According to r2SCAN meta-GGA, La3Ga4Si6 (P-3m1) has a nearest neighbours (Si–Si) of 2.45 Å, a nearest neighbours (Ga–Si) of 2.49 Å and a nearest neighbours (La–Si) of 3.12 Å.
At the r2SCAN meta-GGA level, In4Au3RhSr2 (P-4m2, No. 115) shows a nearest neighbours (Au–In) of 2.69 Å, a nearest neighbours (Rh–In) of 2.69 Å and a nearest neighbours (Sr–Au) of 3.50 Å.
According to r2SCAN meta-GGA, Ni8Al2P (Immm) has a nearest neighbours (Ni–P) of 2.12 Å, a nearest neighbours (Ni–Al) of 2.42 Å and a nearest neighbours (Ni–Ni) of 2.45 Å.
According to r2SCAN+rVV10, AgK3Se2 (R-3c, No. 167) has a nearest neighbours (Ag–Se) of 2.45 Å and a nearest neighbours (K–Se) of 3.30 Å.
According to r2SCAN+rVV10, ReSe2Cl12 (Fdd2, No. 43) has a nearest neighbours (Se–Cl) of 2.18 Å and a nearest neighbours (Re–Cl) of 2.35 Å.
At the r2SCAN+rVV10 level, Be2MgBr6 (C2/c, No. 15) shows a nearest neighbours (Be–Br) of 2.18 Å and a nearest neighbours (Mg–Br) of 2.51 Å.
According to r2SCAN meta-GGA, Ga4Cu2Sr3 (C2/m, No. 12) has a nearest neighbours (Cu–Ga) of 2.49 Å, a nearest neighbours (Sr–Cu) of 3.34 Å and a nearest neighbours (Sr–Ga) of 3.34 Å.
At the r2SCAN meta-GGA level, MnPd6Ag3 (P21/m) shows a nearest neighbours (Mn–Pd) of 2.63 Å, a nearest neighbours (Pd–Ag) of 2.74 Å and a nearest neighbours (Pd–Pd) of 2.77 Å.
According to r2SCAN+rVV10, AmLiCs2Br6 (Fm-3m, No. 225) has a nearest neighbours (Li–Br) of 2.70 Å, a nearest neighbours (Am–Br) of 2.84 Å and a nearest neighbours (Cs–Br) of 3.91 Å.
According to r2SCAN meta-GGA, Ni4MgNdH7 (F-43m, No. 216) has a nearest neighbours (Ni–H) of 1.62 Å, a nearest neighbours (Mg–H) of 1.99 Å and a nearest neighbours (Nd–H) of 2.70 Å.
At the r2SCAN meta-GGA level, Ti4MoMn5 (P4/mmm) shows a nearest neighbours (Mo–Mn) of 2.56 Å and a nearest neighbours (Ti–Mn) of 2.57 Å.
According to r2SCAN meta-GGA, PtFe2 (C2/m, No. 12) has a nearest neighbours (Fe–Pt) of 2.62 Å.
At the r2SCAN meta-GGA level, InPt6Cr (P4/mmm, No. 123) shows a nearest neighbours (Cr–Pt) of 2.74 Å, a nearest neighbours (Pt–Pt) of 2.74 Å and a nearest neighbours (Pt–In) of 2.80 Å.
According to r2SCAN meta-GGA, Ga10PdLa2 (I4/mmm, No. 139) has a nearest neighbours (Ga–Ga) of 2.44 Å, a nearest neighbours (Pd–Ga) of 2.58 Å and a nearest neighbours (La–Ga) of 3.30 Å.
According to r2SCAN meta-GGA, Y2Ni3PdGe4 (P-4m2) has a nearest neighbours (Ni–Ge) of 2.32 Å, a nearest neighbours (Pd–Ge) of 2.46 Å and a nearest neighbours (Y–Ge) of 3.10 Å.
At the r2SCAN meta-GGA level, NiCo3Y4 (Pmm2, No. 25) shows a nearest neighbours (Co–Co) of 2.24 Å, a nearest neighbours (Co–Ni) of 2.36 Å, a nearest neighbours (Y–Co) of 2.88 Å and a nearest neighbours (Y–Ni) of 2.90 Å.
According to r2SCAN+rVV10, LaMg2Sb2 (Cmcm) has a nearest neighbours (Mg–Sb) of 2.96 Å, a nearest neighbours (Sb–Sb) of 3.11 Å and a nearest neighbours (La–Sb) of 3.33 Å.
At the r2SCAN+rVV10 level, ThNa2Cs2Se4 (C2/m, No. 12) shows a nearest neighbours (Na–Se) of 2.76 Å, a nearest neighbours (Th–Se) of 2.92 Å and a nearest neighbours (Cs–Se) of 3.61 Å.
At the r2SCAN+U level, Li5NiMn2O8 (C2/m) shows a nearest neighbours (Mn–O) of 1.90 Å, a nearest neighbours (Ni–O) of 1.90 Å and a nearest neighbours (Li–O) of 1.99 Å.
According to r2SCAN+rVV10, In2Ba3P4 (Pnnm, No. 58) has a nearest neighbours (In–P) of 2.59 Å and a nearest neighbours (Ba–P) of 3.18 Å.
According to r2SCAN meta-GGA, CuTl2F8 (C2/m, No. 12) has a nearest neighbours (Cu–F) of 1.85 Å and a nearest neighbours (Tl–F) of 2.14 Å.
At the r2SCAN meta-GGA level, MnTa3B7 (Cmcm, No. 63) shows a nearest neighbours (B–B) of 1.70 Å, a nearest neighbours (Mn–B) of 2.15 Å and a nearest neighbours (Ta–B) of 2.37 Å.
According to r2SCAN meta-GGA, IrRuSrB2 (I-4m2, No. 119) has a nearest neighbours (Ir–B) of 2.10 Å, a nearest neighbours (Ru–B) of 2.10 Å and a nearest neighbours (Sr–B) of 3.25 Å.
At the r2SCAN meta-GGA level, AlPdIrHf (F-43m, No. 216) shows a nearest neighbours (Hf–Ir) of 2.75 Å, a nearest neighbours (Ir–Al) of 2.75 Å and a nearest neighbours (Pd–Al) of 2.75 Å.